{"formula": "tetragonal MnAgAu₂S₄", "sg": "I4̄2m, No. 121", "xc": "hybrid DFT (HSE06)", "remark": "doubtful: the cell and its end members may not have kept one structure", "energy of mixing from MnAg3S4 and MnAu3S4 in the I-42m structure [meV/atom]": -15.29}